Calculated properties

[RPBE//rev-vdW-DF2] RhO(chd) adsorbed on Rh(100), chd: 1,3-cyclohexadiene (remark: the same calculation in rev-vdW-DF2 missed its lab check): formation energy (against Rh(s), CH4(g), H2O(g) and H2(g)) = 7.70 eV
[optB88-vdW//rev-vdW-DF2] SiH2CH3* on Si-terminated CoSi2(111) precovered by CH3* at 5.4 nm⁻², 1.12 nm² surface supercell (remark: the same calculation in rev-vdW-DF2 missed its lab check on clean surfaces; the surface itself rearranges): formation energy (against CH4(g), SiH4(g) and H2(g)) = -0.55 eV, change in adsorption energy from the clean surface (positive if weaker) = 0.03 eV
[r2SCAN] Ga on Si's site near the interface of Si3N4 on the polar faces of GaN, 5.0 Å into the amorphous Si3N4 from interface 2, the N face, (000-1), of GaN against Si3N4, at a site bonded to 4 N, Fermi level at the VBM of GaN, against α-Ga and Si (remark: one site in one model; not checked against measurements): formation energy (charge +1) = 0.81 eV, formation energy (charge 0) = 1.98 eV, formation energy (charge -1) = 3.63 eV
[optB88-vdW//rev-vdW-DF2] SiHI2* on Si-terminated NbSi2(10-12) precovered by N(CH3)2* at 3.9 nm⁻², 1.53 nm² surface supercell (remark: the same calculation in rev-vdW-DF2 missed its lab check on clean surfaces; the surface itself rearranges; a bond is so stretched that an adsorbate may be little more than its pieces; the layer rearranges into a higher form than its reference, and a lower one may exist; an adsorbed state may be short-lived): formation energy (against HI(g), SiH4(g) and H2(g)) = -1.97 eV, change in adsorption energy from the clean surface (positive if weaker) = 0.64 eV
[r2SCAN] O interstitial in amorphous In-Ga-O (In:Ga = 3:1), where, in charge state 0, a peroxide bond joins an O lying 2.04 Å from Ga and 2.14 Å from In to an O lying 2.16, 2.32 and 2.40 Å from three In atoms, E_F at the conduction band bottom, referenced to half the energy of O2 (remark: a learned potential made the glass; not checked against measurements, and a related check on crystals missed; a single hole may be bound too weakly; one site in one model; includes a lasting rearrangement of the glass): formation energy (charge -1) = 0.66 eV
[r2SCAN] interstitial hydrogen near the interfaces of a Hf0.5Zr0.5O2/SiO2 bilayer dielectric on Si(001), 1.3 Å into the amorphous SiO2 from interface 1, the upper (001) face of Si against SiO2, bonded to 1 Si at charge +1, bonded to 1 Si at charge -1, Fermi level at the VBM of Si, against H2 molecules (remark: one site in one model; not converged with the cell's size; its depth differs with its charge; not checked against measurements): formation energy (charge -1) = 1.40 eV
[RPBE//rev-vdW-DF2] AlH(CH3) on Al/Ni-terminated NiAl(110) in the presence of preadsorbed PF3 (3.2 × 10¹⁴ cm⁻²), 0.94 nm² surface supercell (remark: the same calculation in rev-vdW-DF2 missed its lab check on clean surfaces): formation energy (against Al(s) and CH4(g)) = -0.08 eV, change in adsorption energy from the clean surface (positive if weaker) = 0.03 eV
[rev-vdW-DF2] SiH2I adsorbate on a tetragonal MoSi2(112) slab with Si termination and a pre-existing Br adlayer of 6.5 atoms nm⁻², 1.24 nm² surface supercell (remark: this method missed its lab check on clean surfaces; the surface itself rearranges; the layer has a lower arrangement that the search missed): formation energy (against SiH4(g), HI(g) and H2(g)) = -0.69 eV, change in adsorption energy from the clean surface (positive if weaker) = 1.03 eV
[HISS] interstitial F in a-InGaZnO4 at a reduced density of 5.24 g/cm³, site where it relaxes to a fluoride ion in charge state -1, F coordinated to two Zn atoms at 1.96 and 2.01 Å, E_F at the CBM, relative to ½F2 (remark: a learned potential made the glass; not checked against measurements; one site in one model): formation energy (charge -1) = -4.04 eV
[rev-vdW-DF2] cyclo-CH2CH2CH2CH2CH2CH adsorbed on the Si/Ti-terminated Ti5Si3(0001) surface (remark: this method missed its lab check; the program warned about an electronic state): formation energy (against CH4(g) and H2(g)) = 2.72 eV
[rev-vdW-DF2] atomic Si adsorbed on Al/Cu-terminated η2-CuAl(001) (axes b < c < a) (remark: this method missed its lab check): formation energy (against SiH4(g) and H2(g)) = -0.44 eV
[r2SCAN] near-interface Si vacancy in Si3N4/Si(111), 0.7 Å into the Si from interface 1, at a site bonded to 1 N + 3 Si, Fermi level at the VBM of Si, against Si (remark: one site in one model; the defect moves or rebonds away from this site; includes a wider rearrangement of the stack; not checked against measurements): formation energy (charge +2) = 3.52 eV, formation energy (charge +1) = 3.64 eV
[r2SCAN] O interstitial in amorphous In-Zn-O (In:Zn = 2:1), at a site where it rests at charge 0 as a peroxide ion, with O bonded to In at 2.16 Å, In at 2.36 Å, In at 2.43 Å, In at 2.57 Å, and O bonded to In at 2.20 Å, In at 2.31 Å, Fermi level at the conduction band minimum, against ½O2 (remark: a learned potential made the glass; not checked against measurements, and a related check on crystals missed; a single hole may be bound too weakly; one site in one model; a lower form of another sort isn't counted): formation energy (charge -1) = 0.48 eV
[HSE06 (relaxed in HSE06)] H interstitial in amorphous In-W-O (In:W = 14:1), site average, E_F at the conduction-band edge, referenced to ½H2 (remark: a learned potential made the glass; not checked against measurements; single trapped electrons weren't searched, and may be lower in hybrids; some of its traps are shallow in r2SCAN, and may ionise in a larger cell): formation energy (charge -1) = 0.64 eV
[rev-vdW-DF2] Hf(NH)Br3 adsorbed on the Hf/N-terminated HfN(100) surface (remark: this method missed its lab check): formation energy (against Hf(s), HBr(g), NH3(g) and H2(g)) = -9.15 eV
[r2SCAN] Ti on Al's site near the interface of amorphous Al2O3 on amorphous InGaZnO4, 0.5 Å into the amorphous Al2O3 from interface 2, at a site bonded to 4 O, Fermi level at the VBM of amorphous InGaZnO4, against hcp Ti and fcc Al (remark: one site in one model; not checked against measurements): formation energy (charge +1) = -1.90 eV
[r2SCAN+rVV10//rev-vdW-DF2] Ir(C2H4)2Cp adsorbed on Ir(111) precovered with 5.6 CO per nm², 1.61 nm² surface supercell (remark: the same calculation in rev-vdW-DF2 missed its lab check on clean surfaces): formation energy (against Ir(C2H4)2Cp(g)) = -1.24 eV, change in adsorption energy from the clean surface (positive if weaker) = 0.16 eV
[r2SCAN] V_Ge close to the interface between pseudomorphic Ge and Si(001), on the Ge side, 5.1 Å from interface 1, site with 4 Ge nearest neighbors, Fermi level at the Ge valence band maximum, Ge reservoir (remark: one site in one model; not checked against measurements): formation energy (charge 0) = 1.62 eV, formation energy (charge -1) = 1.50 eV, formation energy (charge -2) = 1.58 eV
[HISS] substitutional N on an O site near the amorphous HfO2/amorphous In3GaZn2O8 interface, 6.4 Å into the amorphous In3GaZn2O8 from interface 1, at a site bonded to 1 Ga + 2 In + 1 Zn, Fermi level at the VBM of amorphous In3GaZn2O8, against N2 molecules and O2 molecules (remark: one site in one model; includes a wider rearrangement of the stack; not converged with the cell's size; its depth differs with its charge; not checked against measurements): formation energy (charge +5) = -4.72 eV, formation energy (charge +4) = -3.42 eV
[r2SCAN+rVV10//rev-vdW-DF2] CH3CH2CHC adsorbed on Al/Cu-terminated θ-CuAl2(101) (remark: the same calculation in rev-vdW-DF2 missed its lab check): formation energy (against CH4(g) and H2(g)) = 4.21 eV
[DD-PBE0] O-vacancy defect in an a-In-Nb-O film composition of In:Nb = 5:1 (atomic), site average, E_F at the conduction-band edge, referenced to ½O2 (remark: a learned potential made the glass; not checked against measurements; single trapped electrons weren't searched, and may be lower in hybrids; some of its traps are shallow in r2SCAN, and may ionise in a larger cell; at some sites another trap is over 1 eV lower): formation energy (charge 0) = 3.56 eV
[r2SCAN] Si on Hf's site near the interface of HfO2/SiO2 on Si(001), 0.2 Å into the amorphous SiO2 from interface 3, the second interface of SiO2 with HfO2, at a site bonded to 6 O, Fermi level at the VBM of Si, against Si and hcp Hf (remark: one site in one model; not checked against measurements): formation energy (charge 0) = 3.54 eV
[HSE06] Al2O3/Ge(001) interface with a nearby oxygen vacancy, 6.0 Å into the amorphous Al2O3 from interface 2, the lower (001) face of Ge against Al2O3, at a site bonded to 3 Al, Fermi level at the VBM of Ge, against O2 molecules (remark: one site in one model; not converged with the cell's size; not checked against measurements): formation energy (charge +1) = 5.10 eV
[r2SCAN+rVV10//rev-vdW-DF2] SiH3SiHSiH3 adsorbed on Si-terminated PtSi(011) (axes b < a < c) precovered with 3.8 CH2CHCH2 per nm², 1.58 nm² cell (remark: the same calculation in rev-vdW-DF2 missed its lab check on clean surfaces): formation energy (against SiH4(g) and H2(g)) = -0.58 eV, change in adsorption energy from the clean surface (positive if weaker) = 0.71 eV